crystal, space group, system, functional, site-averaged isomer shift δIS (rel. to InSb) [mm/s]
ScTaIr2Sb2, Pmn21, Sb-121 Mossbauer data, r²SCAN, 2.73